[LAK] AgCuPdSn [Pm], +2.4% biaxial strain in the (100) plane: computed Eg = 0.00 eV